CHCH2OH* → CCH2OH* + H* on Co(0001) / harmonic transition-state theory on rev-vdW-DF2 (remark: this method missed its lab check on barriers) / log₁₀ of the forward rate constant kf (s⁻¹) at 200 °C: 11.8 / log₁₀ of the forward rate constant kf (s⁻¹) at 300 °C: 12.1 / log₁₀ of the forward rate constant kf (s⁻¹) at 400 °C: 12.3 / lg(k_rev/s⁻¹) at 300 °C, site-normalised, unit coverages: 7.8
bare C54 TiSi2(001) surface, HfCl4 adsorbed, surface cell area 1.57 nm² / r2SCAN+rVV10 (remark: the slab has a lower form) / Δμz of the cell on adsorption, with z along the outward normal and positive meaning positive end outward: -0.63 e Å / work function change ΔΦ on adsorption: 0.70 eV / zero-point energy correction to the adsorption energy: 0.04 eV / harmonic adsorption entropy at 250 °C and 1 bar: -194 J/(mol K)
SiBr3CH3 adspecies on the Si termination of tetragonal MoSi2(112) / detailed balance with unit sticking on rev-vdW-DF2 (remark: this method missed its lab check on binding energies) / base-10 logarithm of the desorption rate constant in s⁻¹ at 200 °C: 11.8 / base-10 logarithm of the desorption rate constant in s⁻¹ at 300 °C: 12.6 / base-10 logarithm of the desorption rate constant in s⁻¹ at 400 °C: 13.1
EtSH adsorbed on amorphous Al2O3 with 7.2 OH per nm², coverage 0.90 per nm², intact / ωB97M-V//r2SCAN+rVV10 (remark: not checked against measurements; one small patch, and a learned potential made the glass; the surface is metastable, as it has a lower form) / Ead (negative values indicate attraction to the surface): -0.86 eV
cyclo[CH(CH2CH3)CH2CH2CH2CH2]_ads → cyclo[C(CH2CH3)CH2CH2CH2CH2]_ads + H_ads at the ruthenium (10-15) surface / RPBE//rev-vdW-DF2 (remark: the reactant is unbound in this method, so this means little) / activation energy from the adsorbed reactant: 0.62 eV
a-In–Ga–Zn–O with cation ratio In:Ga:Zn = 2:2:1, O atom (bonded to 1 In and 2 Zn; 3.29 Å from the defect) at interstitial H (charge -1; as H on metal; nearest metals Zn at 1.6 Å, In at 2.1 Å, Ga at 2.7 Å, In at 2.8 Å and In at 3.3 Å) / HSE06 on r2SCAN geometries (remark: such values missed their lab check; a learned potential made the glass; usually not the lowest form at this charge; includes a lasting rearrangement of the glass) / ¹⁷O C_Q: 4.27 MHz
β-Ga2O3(010) slab with a fluorinated surface holding 11.6 F per nm², reaction Ga* + CO(g) → Ga(CO)* at a top Ga atom (originally bonded to 3 F and 2 O), 1.37 nm² supercell / HSE06-D3(BJ)//r2SCAN+rVV10 (remark: not checked against measurements; the surface is metastable, as it has a lower form) / ΔE_uptake of the ligand: -0.75 eV
the gas-phase insertion In(CH3)3 + SiH2 → In(SiH2CH3)(CH3)2 / ωB97M-V//ωB97X-D3(BJ) / molar reaction enthalpy ΔrH at T = 298 K: -260.0 kJ mol⁻¹ / ΔGr at 1 bar and 100 °C: -205.5 kJ mol⁻¹ / ΔGr at 1 bar and 200 °C: -190.5 kJ mol⁻¹ / ΔGr at 1 bar and 300 °C: -175.6 kJ mol⁻¹ / ΔGr at 1 bar and 400 °C: -160.7 kJ mol⁻¹
gas-phase ion-pair formation e⁻ + InMe(OH)2 → InMe(OH)⁺ + OH⁻ + e⁻ / CCSD(T)//ωB97X-D3(BJ) (remark: not checked against measurements) / thermodynamic threshold (T = 0 K): 8.72 eV
CHCHCHCHCH(ads) → CHCHCHCCH(ads) + H(ads) on Si-terminated TaSi2(10-12) / harmonic transition-state theory on r2SCAN+rVV10//rev-vdW-DF2 (remark: the same calculation in rev-vdW-DF2 missed its lab check on barriers; the surface itself rearranges) / log₁₀ of the forward rate constant kf (s⁻¹) at 200 °C: 5.9 / log₁₀ of the forward rate constant kf (s⁻¹) at 300 °C: 7.2 / log₁₀ of the forward rate constant kf (s⁻¹) at 400 °C: 8.1 / lg(k_rev/s⁻¹) at 300 °C, site-normalised, unit coverages: 5.0
ZrO2:Si (Pca2₁, Si on 6.25% of cation sites), σ = 0, Zr30Si2O64 SQS (one configuration), homogeneous P reversal through Pbcm, O anions traversing the metal planes / LDA (remark: the same calculation in r2SCAN+rVV10 missed its lab check; real films switch at far lower fields) / intrinsic Ec from the steepest slope of the path (forward): 16.7 MV/cm / intrinsic coercive field from the maximum slope of the switching path, backward: 16.6 MV/cm
F–Bi pair (neutral atoms, isolated), head-on approach along the lowest potential curve found, at the stated c.m. energy / scalar-relativistic r2SCAN (remark: not checked against measurements; lacks spin-orbit coupling, which matters here) / turning-point distance for a collision energy of 1 eV: 1.561 Å / turning-point distance for a collision energy of 3 eV: 1.508 Å / turning-point distance for a collision energy of 10 eV: 1.388 Å / turning-point distance for a collision energy of 30 eV: 1.219 Å / turning-point distance for a collision energy of 100 eV: 0.986 Å
gas-phase dissociation Cp → C5H4 (SMILES [C]1C=CC=C1) + H, parent molecule: cyclopentadienyl radical / B2GP-PLYP-D3(BJ)//ωB97X-D3(BJ) (remark: not checked against measurements) / energy required to break the bond at T = 0 K: 4.78 eV
hydrogenated amorphous SiCN with 39 atomic percent hydrogen (simulated as Si36N22C28H54), one HCl molecule / transition-state theory on PBE0-D3(BJ) on r2SCAN+rVV10 geometries (remark: not checked against measurements; the glass is a bond-switching model; may hold only below about 10^4 Pa; for the intact gas, which may also react with the glass; uncertain by an order of magnitude or more; a real film may be far more permeable; in some cells what the saddle joins is unconfirmed, or the top is approximate, as no saddle converged, or the gas reacts beyond the saddle, or one of the path's saddles is unconfirmed, so the barrier may be too low) / lg P at 25 °C (permeability P in mol/(m·s·Pa), dilute permeant, median over 5 cells): -26.0
imidazole adsorbed on amorphous HfO2 with 6.7 OH per nm², coverage 0.84 × 10¹⁴ cm⁻², molecular state / r2SCAN+rVV10 (remark: one small patch, and a learned potential made the glass) / closest bonding distance of adsorbate N to surface Hf: 2.45 Å / shortest N-H···O hydrogen bond length, from adsorbate H to acceptor O: 2.22 Å / largest change in carbon-nitrogen bond length on adsorption: -0.015 Å
sp²-bonded amorphous BN, one HF molecule / transition-state theory on r2SCAN+rVV10 (remark: not checked against measurements; the glass is a bond-switching model; for the intact gas, which may also react with the glass; may be too low, as a cell with no path isn't counted; uncertain by an order of magnitude or more; a real film may be far more permeable; in some cells the gas reacts beyond the saddle) / lg P at 200 °C (permeability P in mol/(m·s·Pa), dilute permeant, median over 2 cells): -27.7 / lg P at 400 °C (permeability P in mol/(m·s·Pa), dilute permeant, median over 2 cells): -23.9
InGaZnO4 in a low-density amorphous state at 4.75 g/cm³, Zn atom (bonded to 4 O at 1.96 to 2.10 Å), quenched structure 2, no defects / r2SCAN with semicore states (remark: such values missed their lab check; a learned potential made the glass) / ⁶⁷Zn quadrupole coupling C_Q (eQV_zz/h): -19.6 MHz
gaseous Si(CF3)2⁺, doublet, rearranged, cation of: bis(trifluoromethyl)silicon / ωB97X-D3(BJ) / shortest d(Si–C): 1.806 Å
Al2Y (Fd-3m, #227), Al monovacancy / r2SCAN (remark: this method missed its lab check on diffusion in compounds) / effective E_f of the defect in stoichiometric material at 300 °C: 1.74 eV
Si (Fd-3m, #227), ordered alloy with Sn substituting for 1 of 32 Si atoms, cell formula Si31Sn, SG I-43m, charge 0 / r2SCAN / average cell edge a reduced to the host unit cell: 5.473 Å / volume change per Sn atom relative to the pure host: 12.0 Å³
Si–Ar pair (neutral atoms, isolated), lowest state found, referenced to the free atoms / scalar-relativistic MP2 (remark: not checked against measurements) / pair potential V(r) at r = 0.15 Å: 9125.8 eV / pair potential V(r) at r = 0.2 Å: 5266.4 eV / pair potential V(r) at r = 0.25 Å: 3311.7 eV / pair potential V(r) at r = 0.3 Å: 2248.4 eV / pair potential V(r) at r = 0.35 Å: 1632.0 eV / pair potential V(r) at r = 0.4 Å: 1193.4 eV
gas-phase dissociation ZnH(iPr) → Zn(iPr) + H / CCSD(T)//ωB97X-D3(BJ) (remark: not checked against measurements) / energy required to break the bond at T = 0 K: 3.27 eV
single Li impurity in organosilicate low-k glass (SiCOH) with one methyl group for each three Si, +1 charge state, average over supercells / r2SCAN (remark: the glass is a bond-switching model) / Bader charge of Li at the start of migration: 0.92 e / total magnetisation at the starting point of the migration path: 0 μB / Li nearest-neighbor distance before migration: 1.96 Å / strain energy of the glass in the initial state of migration: 0.63 eV
a shorted capacitor of polar (Pca21) Hf0.5Zr0.5O2 (001) between RhAl(110) electrodes, 8 cation planes thick, ordered alloy, CsCl-type RhAl strained to fit the film, abrupt single-domain model, polarization counted from cubic fluorite, at the interface that the polarization points toward / r2SCAN+rVV10 (remark: not checked against measurements) / areal density of Zr(film)–Al(electrode) contacts: 6.3 per nm² / length of the shortest contact between zirconium in the film and aluminum in the electrode: 2.93 Å / average length of interfacial contacts between Zr atoms of the film and Al atoms of the electrode: 3.11 Å / areal density of Hf(film)–Al(electrode) contacts: 7.6 per nm² / length of the shortest contact between hafnium in the film and aluminum in the electrode: 2.93 Å / average length of interfacial contacts between Hf atoms of the film and Al atoms of the electrode: 3.18 Å
bare NiSi(010), in the setting Pnma, whose b is the shortest axis, surface Si atom (bonded to 4 Ni and Si, and to I of the adsorbate; level with the adsorbate-free surface's top heavy atom; one of 2 alike) beside intact adsorbed SiH2I2, coverage 0.89 per nm² / r2SCAN on r2SCAN+rVV10 geometries (remark: the thin slab distorts; the surface is metastable, as it has a lower form; partly dissociated, with a bond stretched by over 18%; at best metastable, as a reacted form is lower) / ground-state q_Bader(Si): 0.45 e / final-state Bader charge of Si, including the core-hole charge: -0.34 e
carbon-doped SiGe (F-43m) with a dopant concentration of 3.7×10²⁰ atoms/cm³ (1.56% of the silicon replaced), long-range-ordered alloy, regularly spaced neutral dopants, constrained to the pristine r2SCAN cell, no SO coupling / TASK on r2SCAN geometries (remark: the same calculation in HSE06 missed its lab check; other states lie between the host-like edges) / calculated Δ(EC − EV) on doping for the host-like band edges: -0.009 eV
Ge:ZrO2 in the antipolar Pbca phase, 3.12 cation% Ge, stress-free, Zr31GeO64 SQS supercell, one configuration / HSE06 on r2SCAN+rVV10 geometries (remark: not checked against measurements) / E − E_Pca2_1: 10.8 meV per formula unit
interstitial Cu in amorphous GeO2, q = -1, EF = Eg/2 above the VBM, average of the lowest-energy sites of all cells / DD-PBE0 on r2SCAN geometries (remark: not checked against measurements; a learned potential made the glass) / insertion energy relative to an isolated Cu atom: 0.34 eV
gaseous GeOF, name: fluorooxogermanium / binary-encounter-Bethe (BEB) theory on Hartree-Fock orbitals with an ωB97M-V threshold (remark: not checked against measurements; its ionization threshold is unsure) / electron-impact total ionization cross section (TICS) at 100 eV: 4.85 Å² / electron-impact total ionization cross section (TICS) at 200 eV: 4.16 Å² / electron-impact total ionization cross section (TICS) at 500 eV: 2.61 Å² / electron-impact total ionization cross section (TICS) at 1000 eV: 1.62 Å²
silicon dangling bond (three oxygen neighbors) with added hydrogen near the interface between SiO2 and the polar faces of 4H-SiC, 4.6 Å into the amorphous SiO2 from interface 1, the Si face (0001) of 4H-SiC against SiO2 / HSE06 (remark: one site in one model; a lower structure may be missing; this method missed its lab check) / detachment energy of hydrogen as a free atom, with the charge state staying at 0: 4.24 eV / binding energy with respect to free atomic hydrogen (positive when bound) for EF at the valence band edge of 4H-SiC: 2.18 eV / energy released on binding a free H atom with the Fermi level in the middle of the 4H-SiC band gap: 3.75 eV / Eb vs. free H atom (EF = Ec of 4H-SiC, > 0 if bound): 4.21 eV
a-In–Ga–Zn–O with cation ratio In:Ga:Zn = 3:2:1, O atom (neighbours Zn at 1.98 Å (which has 4 O), In at 2.11 Å (6 O), In at 2.11 Å (6 O), In at 2.54 Å (7 O); 2.55 Å from the defect) at interstitial H (charge 0; as H on metal; nearest metals Zn at 1.7 Å, Zn at 2.3 Å, Ga at 2.9 Å, Ga at 3.2 Å and Ga at 3.3 Å) / HSE06 on r2SCAN geometries (remark: a learned potential made the glass; the structure isn't a minimum in HSE06; this form is never the stable one in HSE06) / local s spin magnetization inside the PAW sphere: 0.006 electrons / p-orbital spin population in the atom's PAW sphere: 0.093 electrons
gas-phase reaction InCl2(NEt2) → InCl(NEt2) + Cl / a collision-limit estimate on CCSD(T)//PBE0-D3(BJ) (remark: not checked against measurements) / upper bound on log10(k∞/s⁻¹) at 200 °C: -21.8 / upper bound on log10(k∞/s⁻¹) at 300 °C: -15.0 / upper bound on log10(k∞/s⁻¹) at 400 °C: -10.2